Computed values

r2SCAN meta-GGA gives Cr3Mn3B8 (chromium manganese boride) (Pmm2) a logarithmic volume derivative of the magnetic moment of 2.86 and a bulk modulus (K) of 230 GPa.
r2SCAN meta-GGA predicts that the Y-Mn-Al compound Y2MnAl3 (P6_3/mmc) has a logarithmic volume derivative of the magnetic moment of 0.61 and a bulk modulus (K) of 79.0 GPa.